OZr$_{3}$ (R-3c), tin dopant on a zirconium site (SnZr), 1/24 substitution by DFT-HSE06 → density of states within about 0.4 eV of the Fermi level 0.388 states/eV per atom
Se$_{2}$Ta (P-6m2), antimony dopant on a selenium site (SbSe) (site 3 of 4), 1/24 substitution by r2SCAN+D3(BJ) → lattice constant a 3.453 Å, lattice constant c 25.51 Å, mean distance from the doped site to its 3 nearest neighbours 2.802 Å, change in volume per atom -0.123 %
HfMg$_{2}$Zn$_{3}$, slab cut parallel to the (101) plane, t$_{film}$ ≈ 12 Å, surface ∥ parent {310}_cubic by DFT-r2SCAN → density of states within about 0.2 eV of the Fermi level 0.483 states/eV per atom
Fe$_{3}$Mg$_{4}$Nb$_{4}$Ni$_{4}$Ru (P-43m) by PET-OMat-S (machine-learned potential) → bulk modulus 141 GPa
YbScBi4O8I2 (I4/mmm) by DFT-PBEsol → volume 17.4 Å³/atom
Sc2Pt5Zn (Pbam), (100) surface, 11.1 Å film by DFT-HSE06 → theoretical band gap 0.00 eV
Al2S3 (I41md), Sb substituting for S (3-fold site), 1 in 24 by PBEsol+SOC → net spin moment of the cell 0.994 μB, largest spin moment on one atom 0.261 μB, largest orbital moment on one atom, in size 0.024 μB
Ag$_{2}$Bi$_{2}$O$_{2}$SSe (P4mm), antimony dopant on a bismuth site (SbBi) (site 2 of 2), 1/8 substitution by HSE06+D3(BJ) → theoretical widest gap near the Fermi level 1.155 eV, theoretical gap between filled and empty levels 1.155 eV
Ga$_{2}$Pd$_{2}$YZn (P-3m1) by DFT-HSE06 → density of states within about 0.2 eV of the Fermi level 0.359 states/eV per atom
BaHIS (P6$_{3}$mc), neutral hydrogen vacancy defect (VH), simulation box of 32 atoms by PBEsol+SOC (remark: doubtful: differences from other cells or methods may come from unequal k-meshes, smearings or other settings) → largest spin moment on one atom 0.446 μB
Sc2HfIn (P4/mmm), (110) surface, 6.9 Å film by DFT (LDA) → work function 3.39 eV
Ag$_{2}$In (Pnma), (010) face, 4.2 Å thick layer by DFT-r2SCAN → surface energy 0.74 J/m2
FePd$_{3}$ (C2/m) by DFT-PBEsol (remark: doubtful: it relaxed to a cell whose proportions differ from the given one's by over 8%) → density of states within about 0.4 eV of the Fermi level 0.897 states/eV per atom, spin polarisation near the Fermi level -36.37 %, largest spin moment on one atom 3.294 μB [observed: FePd3 (AuCu3 type, Pm-3m): ordered moment = 2.73 μB (for Fe, literature value, atomic order possibly incomplete)]
CuLa$_{3}$Pt (C2/m), (010) face, 4.0 Å thick layer by DFT-HSE06 → theoretical band gap 0.00 eV
ordered Ta$_{0.25}$Nb$_{0.75}$O$_{2}$ (Immm), (001) face, 7.0 Å thick layer by PBEsol+DMFT → largest lasting moment of a d shell in the paramagnet 0.303 μB, largest instantaneous moment of a d shell 1.516 μB, mass enhancement of the quasiparticles 1.290
Y2TaPd9 (P4/mmm), neutral Y-on-Pd antisite (site 4 of 4), 24-atom cell by DFT-r2SCAN → mean outward shift of the defect site's first shell of neighbours 0.086 Å, largest shift of a host atom 0.241 Å